DFT results

Compound  Space group  System  Functional  Remark  me* [m_0]
monoclinic potassium tungstate (K2WO4)  C2/m, #12  -  DFT (PBEsol)  -  0.58
orthorhombic zirconium germanate (ZrGeO4)  Cmmm, #65  -  DFT (PBEsol)  -  0.36
orthorhombic ordered Ge0.5Si0.5O2  C2221, #20  uniaxially strained by +1% along [001]  DFT (PBE)  -  0.53
rhombohedral ScInGa2O6  R3, #146  (0001) biaxial strain, ε = +1.5%  r2SCAN meta-GGA  -  0.30
LaBi2O4Cl  P4/mmm  +0.75% shear strain between [110] and [001]  r2SCAN meta-GGA  -  0.30
Ba3Bi2O6  I4/mmm  -  DFT-LDA  doubtful: the gap is so narrow that the bands may be inverted  0.60
orthorhombic SnWO5  Pmn21, #31  -  r2SCAN meta-GGA  -  0.65
trigonal barium magnesium niobate (Ba3MgNb2O9)  P-3m1, #164  uniaxially strained by -1.2% along [0001]  DFT-LDA  -  0.70
defect chalcopyrite HgAl2Te4  -  -  DFT (PBEsol)  doubtful  0.28
orthorhombic silver thiophosphate (Ag3PS4)  Pmn21, #31  -  LAK  -  0.27
AuScF4  Cmmm  -  r2SCAN+D3(BJ)  -  0.74
orthorhombic BST50 (BaSrTi2O6)  Amm2, #38  -  DFT (PBE)  -  0.64
trigonal Ba2SrTi3O9  P-3m1, #164  uniaxially strained by -1% along [11-20]  DFT (PBE)  -  0.59
orthorhombic magnesium silicon nitride  Pna21, #33  (010) biaxial strain, ε = +1%  r2SCAN meta-GGA  -  0.36
CdZnSn4O10  Amm2  -  PBEsol+U  -  0.19
orthorhombic K2AgVTe4  Fddd, #70  -  DFT (PBE)  -  1.52
Y2TaNO8  Cm  -  DFT (PBE)  -  1.72
tetragonal NaLiTa2O6  P4/mmm, #123  -  DFT (PBE)  doubtful  0.42
trigonal Cu2InAlO4  P-3m1, #164  -  WC  -  0.49
CdZnSi2O6  R3  +3% biaxial strain in the (0001) plane  r2SCAN meta-GGA  -  0.31
cesium fluoride (CsF)  -  2D sheet  r2SCAN meta-GGA  -  0.86
rhombohedral CdMgSn2O6  R3, #146  (11-20) plane strained biaxially by +2.4%, remaining dimensions unchanged  DFT (PBE)  -  0.21
HfGe2TiO8  Pmm2  +1% uniaxial strain along [010]  optB88-vdW  -  0.39
tetragonal Li4SrSe2I2  P4/mmm, #123  uniaxially strained by +2% along [110]  RPBE  -  0.56